Simulation summary

In₄NAs₃ (R3m), biaxially strained by -1.2% in the (10-10) plane / DFT-LDA / calculated band gap E_g 0.00 eV
SrPbSn₂O₆ (P4/mmm) / HSE06 hybrid DFT / calculated band gap E_g 3.13 eV
Hf₂Mo₂CN (Cmmm), biaxially strained by +3% in the (010) plane / DFT (PBEsol) / calculated band gap E_g 0.00 eV
wurtzite gallium(III) nitride, +2% biaxial strain parallel to (0001), zero out-of-plane strain / HSE06+D3(BJ) / calculated band gap E_g 2.66 eV [experiment: unstrained GaN (P63mc): band gap = 3.42 eV (direct)]